First-principles data

Formula; Space group; Method; Result
ScTiRh2; Fm-3m; DFT (r2SCAN); magnetic moment 0.00 Bohr magnetons per atom
tetragonal SrCaSi4; I-4m2; DFT (r2SCAN); enthalpy of formation -0.40 eV/atom
trigonal Li5Ca3MnN6; P31m; DFT (r2SCAN); "Debye average elastic wave velocity (vm) 4.81 km s⁻¹; highest acoustic velocity v_max over all propagation directions 8.27 km s⁻¹; minimum sound velocity over all directions 3.67 km s⁻¹; characteristic acoustic impedance of the polycrystalline material 20.6 MRayl; minimum lattice thermal conductivity at room temperature (Cahill model) 1.37 W/m-K"
orthorhombic Cu2ZnO3; F222; DFT (PBEsol); "W (frontier d band) 1.60 eV; dominant hopping parameter t for the frontier d bands 0.160 eV; electronic dimensionality from the connectivity of the dominant hopping integrals 2; frontier d-level spread 0.00 eV"
monoclinic V2MoCl6; C2/c; r2SCAN+U+rVV10; "calculated density 3.27 g/cc; E_compound − E_competing phases 115 meV/atom"
CsKPt2Te4; Cm; DFT (PBE); mean atomic volume 36.2 Å3/atom
cubic Li2MnH4; Fd-3m; DFT (r2SCAN); "largest atomic magnetic moment 3.42 Bohr magnetons; magnetisation μ0M 0.00 T; energy gain of the FM state over the most stable alternative spin configuration -288 meV per magnetic atom"
tetragonal CsCu2F5; I4_1md; r2SCAN+rVV10; "largest atomic magnetic moment 0.74 Bohr magnetons; magnetisation μ0M 0.00 T; energy gain of the FM state over the most stable alternative spin configuration -33 meV per magnetic atom"
tetragonal La2YbO4I; P4/mmm; DFT (r2SCAN); "largest atomic magnetic moment 0.87 Bohr magnetons; magnetisation μ0M 0.00 T; energy gain of the FM state over the most stable alternative spin configuration -5 meV per magnetic atom"
double perovskite BaYCo2O6; -; DFT (r2SCAN); enthalpy of formation -2.17 eV/atom
Ruddlesden–Popper La4Co3O10; I4/mmm; r2SCAN+U; enthalpy of formation -2.71 eV/atom
double perovskite Mn2FeReO6; -; r2SCAN+U; enthalpy of formation -1.83 eV/atom
Li4BiSe2Br3; R-3m; r2SCAN+D4; "calculated density 4.77 g/cc; E_compound − E_competing phases 13 meV/atom"
NaLuS2; C2/m; DFT (r2SCAN); enthalpy of formation -2.07 eV/atom
tetragonal manganese sulfate (MnSO4); I-4; r2SCAN+U; magnetic moment 0.00 Bohr magnetons per atom
C15 HfW2; Fd-3m; DFT (r2SCAN); "modulus of elasticity in shear 102.7 GPa; E 268 GPa"